The removal of one surface atom as NH3(g) on HCl-covered AlN(10-10) (3.2 HCl/nm², initially bare) (simulation cell with a 0.93 nm² cross-section parallel to the surface) was studied in r2SCAN+rVV10 (remark: not checked against measurements; an upper bound), where its removal energy (at the easiest site found, with any ligands taken from the surface) equals 6.11 eV. Within RPBE//r2SCAN+rVV10, the removal of one surface atom as IrBr2(g) on bare Ir(111) following bromine adsorption, 11.8 × 10¹⁴ cm⁻² Br added (simulation cell with a 0.76 nm² cross-section parallel to the surface) (remark: not checked against measurements; a rebuilt layer, which a real surface needn't reach; an upper bound) is found to have a removal energy (at the easiest site found, with any ligands taken from the surface) of 2.21 eV.